DFT results

## trigonal ordered Cd0.5Zn0.5S0.375Se0.625 [No. 156], substitutional Sb impurity at the Se site (site 2 of 5), 1-in-15 replacement
r2SCAN+D3(BJ) results
remark: doubtful: the moment doesn't fit the electron count, so bands are partly filled on this k-mesh
calculated largest E_g near the Fermi energy: 0.514 eV
calculated gap between the highest occupied and lowest unoccupied levels: 0.000 eV

## gallium-III, (101) face, d_slab = 9.5 Å
OFR2 results
γ_surf: 0.45 J m⁻²
observed: Ga (Cmce): mean surface energy = 0.77 J/m² (293 K)

## V3Mo3Si2 [R32], (10-10) surface, 7.8 Å film
r2SCAN+D3(BJ) results
density of states N(E) averaged over approximately E_F ± 0.2 eV: 0.855 states/eV per atom

## Rh4CuAl3 [Pmmm], neutral Cu-on-Al antisite (14-fold site), 32-atom cell, from the pure elements
r2SCAN+SOC results
E_f: 2.52 eV

## TaGa2Al, (100) film, about 11 Å thick ({110} on the underlying tetragonal axes)
PBEsol results
density of states N(E) averaged over approximately E_F ± 0.2 eV: 0.384 states/eV per atom

## orthorhombic Sc3GeN [No. 63], substitutional Hf impurity at the Sc site (14-fold site), 1-in-18 replacement
PBEsol results
substitution energy: 0.01 eV

## orthorhombic Co7Cu2Ag [No. 38]
PET-OMat-S (machine-learned potential) results
formation energy from the elements: 0.17 eV/atom

## monoclinic Fe2Pt2Pd5 [No. 12], (100) face, d_slab = 8.2 Å
vdW-DF results
net spin moment: 0.97 μ_B/atom

## B2 IrAl, substitutional Mo impurity at the Ir site, with 12.5% molybdenum
HSE12s results
density of states N(E) averaged over approximately E_F ± 0.4 eV: 0.319 states/eV per atom

## tetragonal Rb2MgMnF6 [No. 123]
RS-DDH results
remark: not the ground state
calculated bandgap: 7.65 eV

## orthorhombic Ca2PtAu [No. 38], (010) face, d_slab = 5.8 Å
r2SCAN results
γ_surf: 0.99 J m⁻²

## tetragonal Hf3NbCN2 [No. 107], substitutional O impurity at the C site, 1-in-5 replacement
SevenNet-0 (machine-learned potential) results
substitution energy: -2.51 eV

## tetragonal SrCoZnP [No. 129], (101) face, d_slab = 3.5 Å
HSE06 results
net spin moment: 0.36 μ_B/atom

## orthorhombic SrV3O7 [No. 59], substitutional Cl impurity at the O site (2-fold site), 1-in-28 replacement
DD-r2SCANH results
calculated largest E_g near the Fermi energy: 4.021 eV
calculated gap between the highest occupied and lowest unoccupied levels: 4.021 eV
net μ_spin per cell: 13 μ_B
maximum local spin moment: 1.831 μ_B

## tetragonal RhNi2Zn3 [No. 123]
r2SCAN results
density of states N(E) averaged over approximately E_F ± 0.2 eV: 0.331 states/eV per atom

## rhombohedral YLuSc2O6 [No. 146]
DD-PBE0 results
calculated largest E_g near the Fermi energy: 6.944 eV
calculated gap between the highest occupied and lowest unoccupied levels: 6.944 eV